- WCr3O12 [Pm, #6]: r²SCAN+rVV10 hole mass (harmonic mean over directions) 2.307 m_e
- PbHg2I6 [R3m, #160]: PBE+D3(BJ) hole mass (harmonic mean over directions) 0.868 m_e
- c-boron arsenide, [110]–[001] shear strain: +1.12%: GFN1-xTB (tight binding) hole mass (harmonic mean over directions) 0.203 m_e, energy relative to the unstrained cell 0.793 meV/atom, shear stress 1.723 GPa
- Y2HfSiO7 [Cm, #8]: PW91 (remark: doubtful) hole mass (harmonic mean over directions) 1.710 m_e
- HfSnSi2O8 [I-4m2]: GGA-PBE hole mass (harmonic mean over directions) 2.268 m_e
- paraelectric LiNbO3 [R-3c], at 6 GPa: DFT-LDA (remark: doubtful) hole mass (harmonic mean over directions) 0.838 m_e
- Zr3SiO8 [C2/m, #12]: GGA-PBEsol hole mass (harmonic mean over directions) 2.584 m_e
- MnZrO3 [R3c, #161], (0001) biaxial strain, ε_∥ = -3%, ε_⊥ = 0: r²SCAN (remark: doubtful) hole mass (harmonic mean over directions) 5.827 m_e
- ordered Sc0.25Al0.75N [Pm, #6]: mBJ hole mass (harmonic mean over directions) 3.106 m_e
- ordered Ba0.5Sr0.5Mg2Bi2 [P-3m1, #164], uniaxially strained by +2.4% along [1-100], zero transverse strain: GGA-PBEsol (remark: doubtful: the gap is so narrow that the bands may be inverted) hole mass (harmonic mean over directions) 0.064 m_e
- Al3SbAs2 [P3m1, #156], -3% isotropic strain within the (0001) plane: PBEsol+D3 (remark: doubtful: the gap is so narrow that the bands may be inverted) hole mass (harmonic mean over directions) 0.243 m_e
- In2GaAlO6 [R3], at 4 GPa: GGA-PBEsol hole mass (harmonic mean over directions) 1.899 m_e
- Li2TaAsO6 [R3, #146], +2.4% isotropic strain within the (0001) plane: GLLB-SC hole mass (harmonic mean over directions) 3.644 m_e
- PbTiBr6 [R3]: PBE+D3(BJ) hole mass (harmonic mean over directions) 1.333 m_e, shear modulus (Hill average) 6.25 GPa, Young's modulus (Hill average) 16.14 GPa, elastic constant C11 23.89 GPa, elastic constant C12 12.82 GPa
- Ba2ZrPbO6 [I4/m, #87]: MS2 (remark: doubtful) hole mass (harmonic mean over directions) 2.557 m_e
- MgLaYO4 [I4mm, #107], at 2 GPa: r²SCAN (remark: doubtful) hole mass (harmonic mean over directions) 1.714 m_e